crystal; symmetry; functional; formation energy from the elements [eV/atom]; expt.
HgTe; P42/mnm; r²SCAN+rVV10; -0.1; HgTe (F-43m): formation enthalpy = -7.6 kcal/mol (298 K)
SnZrSiO6; C2/m; r²SCAN+rVV10; -2.9; -
NiFe2CrB4; Pmma; r2SCAN meta-GGA; -0.3; -
Hf3CrN5; Cm; r2SCAN meta-GGA; -1.6; -